[r2SCAN] zinc blende indium phosphide, In-site Na, ground-state configuration in each charge state: charge-state transition level (−/2−) referenced to the VBM = 0.35 eV, pressure derivative of the (-1/-2) level position above the valence-band maximum = -1 meV/GPa, rate of change with pressure of EC − ET for the (-1/-2) level = 86 meV/GPa